- reaction CCH2CHC* + O* → CCHCHC* + OH* on the Ir(111) surface: harmonic transition-state theory on RPBE//rev-vdW-DF2 log10 of the forward rate constant in s⁻¹ at 200 °C, per site at unit coverages -1.8, log10 of the forward rate constant in s⁻¹ at 300 °C, per site at unit coverages 0.9, log10 of the forward rate constant in s⁻¹ at 400 °C, per site at unit coverages 2.8, log10(k_rev/s⁻¹) at 300 °C, per site at unit coverages 2.1